We ran HSE06 hybrid DFT on a neutral hydrogen interstitial defect in Ti₃TaAl₄ in C2/m (32-site supercell, all Δμ = 0 relative to the elemental phases) (remark: doubtful: it includes the strain energy of another functional's geometry) and found that its energy of formation is -0.04 eV.
We ran TASK on a sulfur atom occupying a silicon lattice site (site 2 of 2) in orthorhombic iron disilicide (substituted fraction x = 1/16) and found that its largest on-site spin moment is 0.693 μ_B.
When a sulfur atom occupying an oxygen lattice site in scandium oxide fluoride in P4₁2₁2 (substituted fraction x = 1/16) is calculated with DFT-LDA (remark: doubtful: it includes the strain energy of another functional's geometry), the ΔE_sub is 4.41 eV.
When FeMo₃B₄ in Pm is calculated with DFT (PBEsol), the magnetic moment is 0.20 μB per atom.
When the (11-20) surface of Zr2S3 in R-3 (9.2 Å film) is calculated with DFT (PBEsol), the WF is 4.75 eV.
We ran DFT (PBEsol) on an iodine atom occupying a bromine lattice site (site 3 of 4) in Sc₇CBr₁₂ in R3 (substituted fraction x = 1/24) and found that its ΔE_sub is 0.67 eV.
When gold(II) sulfate in I4̄ is calculated with SOGGA (remark: doubtful: the average over energy may be far from the value at the Fermi level itself, and can even change the other way), the average DOS within approximately ±0.4 eV of the Fermi level is 0.421 states/eV per atom.
When a neutral sulfur-on-selenium antisite defect (site 1 of 5) in ordered TaMoS₁.₅Se₂.₅ in P3m1 (48-site supercell) is calculated with r²SCAN+rVV10, the average DOS within approximately ±0.4 eV of the Fermi level is 0.352 states/eV per atom.
We ran HSE06 hybrid DFT on a (110) thin film of MgAuSb (with a thickness of about 11 Å, orientation given in the ordered crystal's own axes) and found that its WF is 4.16 eV.
When Mo₃VSe₄Te₄ in P1 is calculated with HSE06 hybrid DFT, the average DOS within approximately ±0.4 eV of the Fermi level is 0.266 states/eV per atom, the spin polarization P close to the Fermi level is -10.51 % and the largest on-site spin moment is 1.463 μ_B.
We ran vdW-DF-C09 on SrAg₅In in I4̄m2 (remark: doubtful: it includes the strain energy of another functional's geometry) and found that its ΔEf is -0.21 eV/atom.
When ordered SnS₀.₅SeTe₀.₅(110) in Imm2 (16.3 Å thick) is calculated with DFT (PBEsol), the nearest-neighbor distance averaged over all atoms is 2.665 angstrom, the vertical distance between the film's topmost and bottommost nuclei is 14.89 angstrom and the separation of the closest pair of atoms is 2.465 angstrom.